Computed values

Compound  Space group  Case  Functional  Remark  Result  experiment
WO(SO₄)₂  #14  -  r²SCAN and r²SCAN+rVV10  -  optical dielectric constant 2.81; phonon contribution to the static permittivity 2.15; optical refractive index 1.68; birefringence 0.088; R (below Eg) 0.064; electronic contribution to the polarizability 14.5 Å³ per formula unit  -
monoclinic double perovskite strontium yttrium niobate  -  T/K = 300  r2SCAN  -  percentage ratio of third-order to harmonic forces under classical thermal sampling 15; four-phonon share of heat-carrying phonon scattering in per cent 12; coherence contribution to lattice thermal conductivity in percent 18  -
C15b PrMgNi₄  -  -  r2SCAN  -  average second-order on-site IFC of Pr atoms 153 N/m; average second-order on-site IFC of Mg atoms 73 N/m; average second-order on-site IFC of Ni atoms 107 N/m  -
cubic yttrium oxide  -  -  HSE06  -  optical dielectric constant 3.54; optical refractive index 1.88; birefringence 0.000; R (below Eg) 0.094; electronic contribution to the polarizability 8.17 Å³ per formula unit  electronic permittivity 3.64, refractive index 1.92 (average index)
NdSb2  Cmce  -  r2SCAN  -  electron-phonon resistivity at 300 K 38.0 μΩ·cm  -
KYGeS₄  #4  -  r²SCAN+rVV10  -  rms displacement u_rms of Ge along [100] at T = 298 K 0.091 angstrom; root-mean-square displacement of germanium atoms along b at 298 K 0.101 angstrom; u_rms of Ge along c at 298 K 0.108 angstrom; rms displacement u_rms of S along [100] at T = 298 K 0.108 angstrom; root-mean-square displacement of sulfur atoms along b at 298 K 0.121 angstrom; u_rms of S along c at 298 K 0.115 angstrom  -
nickel pyrovanadate (Ni₂V₂O₇)  #12  -  HSE06  -  optical dielectric constant 4.91; optical refractive index 2.22; birefringence 0.116; R (below Eg) 0.143; electronic contribution to the polarizability 17.5 Å³ per formula unit  -
double perovskite La₂CoPtO₆  -  -  HSE06  -  optical dielectric constant 5.41; optical refractive index 2.33; birefringence 0.024; R (below Eg) 0.159; electronic contribution to the polarizability 18.0 Å³ per formula unit  -
α-strontium cyanamide  #62  -  r2SCAN  -  optical dielectric constant 3.04; phonon contribution to the static permittivity 4.34; optical refractive index 1.74; birefringence 0.298; R (below Eg) 0.073; electronic contribution to the polarizability 6.44 Å³ per formula unit  -
zinc-blende cadmium telluride  -  -  r²SCAN + spin-orbit coupling  The undoped crystal's own electrons and holes change the coefficient by 10 μV/K or more up to 10¹⁸ per cm³ at 900 K, and the second set's often at heavier doping and lower temperature too. Those values hang on the gap, and on giving electrons and holes the same relaxation time. r2SCAN usually makes a gap too narrow. HSE06 gives these bands a gap of 1.28 eV  intrinsic carrier density at 600 K 1.1e+15 cm^-3; intrinsic carrier density at 900 K 4.6e+16 cm^-3  -
calcium selenite (CaSeO₃)  #62  -  r2SCAN  -  cv at 298 K 0.582 kJ/(kg K)  -
strontium arsenide (Sr₃As₂)  #164  T/K = 300  r²SCAN+rVV10  -  50% thermal conductivity accumulation frequency 44 cm⁻¹; 90% thermal conductivity accumulation frequency 120 cm⁻¹  -